First-principles data

orthorhombic BAlIn₂N₃P (Amm2, No. 38) / DFT-r2SCAN / In–neighbour distance averaged over the 3 closest atoms: 2.174 angstrom